Compound, Symmetry, Case, Functional, Remark, Result
H-capped Si0.5Ge0.5(100)-(2×1) surface (one H per dimer atom) in which 1.6 H per nm² have been exchanged for Cl, -, "recoil ejection of SiCl from the surface, 1.22 nm² cell, 0 K, initial velocity along the outward normal given to the whole SiCl unit, which is anchored by 3 Si-Ge bonds and whose Si sits 1.94 Å below the top atom", DFT-r2SCAN, -, mean length of its Si-Ge bonds to the surface before the kick 2.41 Å; intragroup Si-Cl bond length before the kick 2.08 Å; group Bader charge q_Bader before recoil 0.17 e
N on Si's site near the interface of SiO2 on Si(001), -, "1.5 Å into the Si from interface 2, at a site bonded to 2 O + 2 Si, Fermi level at the VBM of Si, against N2 molecules and Si", DFT-HSE06, one site in one model; includes a wider rearrangement of the stack; its rebonding leaves an atom further out short of a bond; not checked against measurements, E_form(q = +1) 2.38 eV; E_form(q = 0) 2.30 eV
clean 2×1-reconstructed Si(001) surface, -, "band of the Ge-H stretch of GeH2 bonded to Ge (mixed with the antisymmetric Ge-H stretch of GeH2 bonded to two Ge; the higher in wavenumber of 2 such; one mode per cell) at the reacting site after the step Ge2H6(g) → Ge2H5* + H* (at the two atoms of one dimer (bare Si and bare Ge)), cell covering 2.4 square nanometres", rev-vdW-DF2, not checked against measurements; the product may have lower forms, IR intensity per cell from the dynamic dipole normal to the surface 1.5 km/mol
hexagonal gallium nitride, -, "V_Ga-P_N complex, total spin moment of 1 μB in the -2 charge state and 0 μB in the -3 charge state", DD-r2SCAN, the same atoms are lower as another defect, (−3/−2) CTL above the VBM 3.09 eV; (−3/−2) CTL below the CBM 0.60 eV
alpha-quartz silica, P3_221, "V_O-Al_Si complex, total magnetic moment 0 μB for q = +1 and 1 μB for q = 0, metastable configuration at q = 0", DD-r2SCAN, "one charge is never the lowest (negative U); one vibration describes it poorly; such barriers missed their lab check, and real ones can be far lower", Marcus activation energy for electron capture by the defect in charge state +1 0.14 eV
aqueous cleavage of the Ge-O bond of GeH(GeH3)2-OH (a cluster model of germanium) by acid hydrolysis with H3O⁺, -, "with 3 extra explicit water molecules and 1 M etchant, via an associative route", r2SCAN-D4/SMD//B3LYP-D4, "this method missed its lab check; the change with temperature is unreliable; rough, as its top isn't a saddle", log10 of the Eyring rate constant per bond (s⁻¹) at 80 °C and 1 M etchant 6.8; log10 of the Eyring rate constant per bond (s⁻¹) at 160 °C and 1 M etchant 6.3
Y adatom defect on a suspended 1T-PtSe2 monolayer, -, -, r2SCAN+rVV10, -, favoured charge state q for E_F in the middle of the gap 0.00 e
"GaSb:Mg (F-43m, [Mg] = 1.1×10²¹ cm⁻³, 6.25% of the Ga sublattice)", -, "periodic doping, neutral charge state, lattice vectors held at pristine r2SCAN+rVV10 values, SOC off", LAK on r2SCAN geometries, not checked against measurements, "conduction band energy at the L point with respect to the CBM in the pristine host 0.132 eV; change in L-valley energy upon doping, measured from the conduction band edge -0.035 eV; E_c(0.81 ΓX) − E_CBM in the undoped host 0.467 eV; doping-induced change in the Δ-valley energy (k = 0.81 ΓX) relative to the conduction band edge -0.053 eV"
gas-phase dissociative ionization e⁻ + As(iPr)3 → As(iPr)2⁺ + iPr + 2 e⁻, -, -, PBE0-D3(BJ)//ωB97X-D3(BJ), not checked against measurements, 0 K thermochemical threshold energy 9.44 eV
Si-Si oxidation in SiH(SiH3)2-SiH3 (Si cluster model) by aqueous H2O2 + HCl, -, "3 more explicit waters, c(etchant) = 1 mol/L, etchant preassembled, oxidation in one step", ωB97M-V/SMD//B3LYP-D4, this method missed its lab check, "electronic energy of the transition state relative to the separated reactants (2 Si-O bonds form, Si-Si breaks, O-O breaks and 2 H transfers) 88.5 kJ/mol"
cubic gallium phosphide, -, "V_P-V_Ga complex, charge 0, atom: P with 3 Ga at 2.31 to 2.33 Å, 2.1 Å from the defect", DFT-r2SCAN, -, ground-state partial charge on phosphorus from Bader analysis -0.68 e; P Bader charge variation ΔQ with respect to the perfect lattice 0.12 e
amorphous Al2O3 with 7.2 F per nm², -, "ligand transfer F* + HCOOH → HCOO* + HF, which hands HCOO to a top Al atom (originally bonded to 2 O and 2 F), 1.11 nm² cell", RPBE//r2SCAN+rVV10, "not checked against measurements; one patch of a glass that a learned potential made; the surface is metastable, as it has a lower form", "adsorption energy before reaction (negative if bound) -0.33 eV; E_rxn for the most stable form of the surface found, isolated reactants to isolated products -0.09 eV"
non-crystalline In–Ga–Zn oxide with [In]:[Ga]:[Zn] = 3:2:1, -, "In atom (bonded to 6 O; 3.89 Å from the defect) at an O vacancy (charge +2; the missing O was bonded to 1 Ga and 3 Zn; nearest metals Zn at 2.4 Å, Zn at 2.5 Å, Zn at 2.6 Å, Ga at 2.7 Å and In at 3.1 Å)", DFT-r2SCAN, "not checked against measurements; a learned potential made the glass; without the cell's charged background, about 0.2 eV higher per unit of positive charge; with the core hole its sign may differ", In 1s BE shift (initial state only) vs. mean In BE of the defect-free film 0.02 eV; defect-induced initial-state shift in the In 1s binding energy of the same atom 0.00 eV
rutile TiO2 with 1 In for Ti and 1 Ta for Ti in 16 formula units, -, "lowest arrangement found, stress-free, space group Cm", DD-PBE0 on r2SCAN+rVV10 geometries, not checked against measurements; the rutile cell can't hold a distortion that may lower it, calculated VBM–CBM gap 3.08 eV
ferroelectric orthorhombic hafnium oxide, -, "Ta_Hf-Si_Hf complex, charge -2, spin 1/2, about C1 symmetry, nucleus: O with 2 Hf at 2.01 to 2.21 Å and 1 Ta at 2.09 Å, 2.09 Å from the atom with the most spin", DFT-HSE06, the electron may be partly the host's own, "¹⁷O Fermi contact term 3.31 MHz; axial component of the ¹⁷O hyperfine tensor, (A∥ − A_iso)/2 -3.17 MHz; net spin within the atom's Voronoi cell 0.032 electrons; N_p↑ − N_p↓ in the atom's PAW sphere 0.003 electrons"
Si vacancy defect near the (001) Si/Al2O3 interface, -, "1.8 Å into the Si from interface 2, the lower (001) face of Si against Al2O3, at a site bonded to 4 Si", DFT-r2SCAN, one site in one model; shallow levels aren't counted; the defect moves or rebonds away from this site; includes a wider rearrangement of the stack, single stable charge state over the full range of E_F in the Si gap 0.00 e
non-crystalline In–Ga–Zn oxide with [In]:[Ga]:[Zn] = 4:1:1, -, "O atom (bonded to 4 In at 2.11 to 2.50 Å), melt-quench model no. 6, without defects", HSE06 on r2SCAN geometries, such values missed their lab check; a learned potential made the glass, oxygen-17 quadrupolar coupling C_Q 1.96 MHz
F-precovered Ir(211) (12.8 F per nm²) with adsorbed SiH3SiH2, -, 1.09 nm² of surface per periodic cell, r2SCAN+rVV10//rev-vdW-DF2, "the same calculation in rev-vdW-DF2 missed its lab check on clean surfaces; the layer rearranges into a higher form than its reference, and a lower one may exist; an adsorbate has partly split; an adsorbed state may be short-lived", formation energy ΔE_f with respect to gaseous SiH4 and H2 -2.81 eV
hydroxylated cubic bixbyite In2O3(111) with 3.4 bridging OH groups per nm², -, "reaction O-Sn(iPr)(NMe2)2* + H2O → O-Sn(iPr)(NMe2)(OH)* + HNMe2 (co-reactant's ligand exchange; following O-H* + Sn(iPr)(NMe2)3 → O-Sn(iPr)(NMe2)2* + HNMe2; the grafted Sn is bonded to one O of the surface), cell cross-section 1.78 nm² parallel to the surface", rev-vdW-DF2//r2SCAN+rVV10, not checked against measurements, "adsorption energy before reaction (negative if bound) -0.63 eV; ΔE_rxn from the separated reactants to the separated products 0.16 eV; reaction energy from separated reactants to separated products, best site found -0.17 eV; energy change from separated reactants to products still adsorbed on the surface -0.99 eV; energy required to desorb the gaseous product 1.15 eV"
reaction MoO2(acac)2* → MoO2(acac)* + acac* on Mo(110) precovered with 9.1 NH per nm², -, "1.75 nm² cell, acac: acetylacetonate", harmonic transition-state theory on RPBE//rev-vdW-DF2, "the layer rearranges into a higher form than its reference, and a lower one may exist; the layer has a lower arrangement that the search missed; the barrier may be too high, as the path starts above the reactants' lowest state; only an estimate, as no saddle converged; may be too fast, as any rise to the separated fragments isn't counted", log₁₀ of the forward rate constant k_f (s⁻¹) at 200 °C -7.9; log₁₀ of the forward rate constant k_f (s⁻¹) at 300 °C -4.0; log₁₀ of the forward rate constant k_f (s⁻¹) at 400 °C -1.3
non-crystalline InGaZnO4 formed by cooling at 270 kelvin per picosecond, -, "O atom (bonded to 1 In and 2 Ga; 3.46 Å from the defect) at interstitial H (charge +1; as a hydroxyl; nearest metals Zn at 2.3 Å, Zn at 2.5 Å, Ga at 2.7 Å, Ga at 3.0 Å and In at 3.0 Å)", DFT-r2SCAN, such values missed their lab check; a learned potential made the glass, oxygen-17 quadrupolar coupling C_Q 4.98 MHz; EFG tensor asymmetry 0.25
a bilayer of H-MoSTe (Te-Mo-S from the bottom) on MoSe2 in AbA BcB stacking, -, "sites lettered from the bottom, anions in capitals, strained to a common lattice", optB86b-vdW, not checked against measurements, E_v vs. top-surface vacuum level -6.129 eV; vacuum-aligned CBM (top-side vacuum reference) -5.404 eV
2H-molybdenum diselenide, P6_3/mmc, "Cd_Mo center, at the chemical-potential limit giving the lowest formation energy, Δμ(Cd) = -1.45 eV, Δμ(Mo) = -2.27 eV (elemental references)", r2SCAN+rVV10 with HSE06 band edges, the defect may not keep this charge in a larger cell; not checked against measurements, formation energy at the VBM for charge state +2 4.48 eV
"NbN(100) slab, initially bare, with H surface coverage of 15.5 atoms per square nanometre", -, simulation cell with a 0.78 nm² cross-section parallel to the surface, RPBE//r2SCAN+rVV10, "a rebuilt layer, which a real surface needn't reach", work function Φ 2.96 eV; change in work function from the unmodified surface -0.04 eV
Al(Me-amd)(CH3)2 adsorbed on Al/Cu-terminated θ-CuAl2(101), -, "Me-amd: N,N'-dimethylacetamidinate", optB88-vdW//rev-vdW-DF2, the same calculation in rev-vdW-DF2 missed its lab check, "adsorption energy (negative values indicate binding) -1.47 eV; formation energy referenced to solid Al and gas-phase CH4, NH3 and H2 2.82 eV"
"bare Ge(100), with buckled dimers (p(2×2))", -, "band of the C-H stretch of CH3 bonded to C (one mode per cell) at the reacting site after the step Hf(NEtMe)4 → Hf(NEtMe)3* + NEtMe*, 1.3 nm² cell", rev-vdW-DF2, the product may have lower forms, avg. bond length (stretching bonds) 1.103 Å
C (carbon), Fd-3m, "V_C-V_C complex, total spin moment of 0 μB in the +2 charge state and 1 μB in the +1 charge state", DFT-r2SCAN, one charge would lose its carrier to a band, configuration coordinate displacement ΔQ for the +2/+1 transition 0.38 amu^½ Å; largest atomic displacement between the +2 and +1 charge states 0.03 Å
SiH3CH3* → CH3* + SiH3* on C54-TiSi2(111) (Si-terminated) with 8.8 Si/nm² preadsorbed, -, 1.36 nm² of surface per periodic cell, r2SCAN+rVV10//rev-vdW-DF2, the same calculation in rev-vdW-DF2 missed its lab check on clean surfaces' barriers; it binds differently on the clean surface, "coverage-induced shift of the transition-state energy from its clean-surface value, both relative to the gas phase 0.98 eV"
"one C atom on free-standing monolayer 1H-MoS2 with two S vacancies, one in each face and as close as they can be", -, at the transition state for passing through, r2SCAN+rVV10, -, net spin magnetic moment μ_s 0.00 μB
V_O defect in the interface region of a-ZrO2 on a-Al2O3, -, "1.8 Å into the amorphous ZrO2 from interface 1, total charge 0, reaction: the O vacancy + H2 → 2 H on its cations", DFT-r2SCAN, one path at one site in one model; not checked against measurements, "E_FS − E(site⁰) − E(H2, gas) -0.93 eV"
"tetragonal SrTiO3(001), SrO-ended, hydroxylated and restructured, bearing OH bridged between two Sr as well as lattice OH, with 3.3 HF nm⁻² adsorbed", -, simulation cell with a 1.21 nm² cross-section parallel to the surface, r2SCAN+rVV10, -, "mean Bader charge of added F bonded to 2 Sr -0.85 e; d_F-Sr (avg.), added F bound to 2 Sr 2.550 Å"
individual Si atom on the (10-10) surface of Ru, -, -, transition-state theory on PBEsol, the same calculation in r2SCAN+rVV10 missed its lab check on barriers, "surface-diffusion hop rate per path, lowest-barrier direction, 25 °C 820 s⁻¹; surface-diffusion hop rate per path, lowest-barrier direction, 100 °C 82000 s⁻¹; surface-diffusion hop rate per path, lowest-barrier direction, 250 °C 1.6e+07 s⁻¹; surface-diffusion hop rate per path, lowest-barrier direction, 400 °C 2.9e+08 s⁻¹"